* TiN in Fm-3m, cleavage through a sheet of interstitial H in the (100) plane, 2.79 H per nm² or 1 per 4 primitive cells of the plane, neutral cell, cut between atomic planes 2.12 Å apart, with Ti and N outermost on both sides: PBEsol on rescaled r2SCAN geometries (remark: not checked against measurements) rigid ΔW_sep per H atom (doped minus pure crystal) -0.85 eV, ideal cleavage strength (rigid separation, estimated at the opening where the r2SCAN stress peaks) 29.4 GPa, relative change in maximum cleavage stress with respect to the pristine crystal, estimated at the separation where the r²SCAN traction peaks -12.3 %
* Ga2O3 in C2/m, decohesion at a (100) layer of interstitial hydrogen atoms, β-gallia type, setting with b < c < a and β = 104°, 2 H per 1×1 surface cell (11.29 per nm²), no net charge, cut where adjacent planes are 1.83 Å apart, O outermost on both sides: PBEsol on rescaled r2SCAN geometries (remark: not checked against measurements; the guests' form in the crystal is probably only metastable) rigid ΔW_sep per H atom (doped minus pure crystal) -0.32 eV, ideal cleavage strength (rigid separation, estimated at the opening where the r2SCAN stress peaks) 9.63 GPa, relative change in maximum cleavage stress with respect to the pristine crystal, estimated at the separation where the r²SCAN traction peaks -37.6 %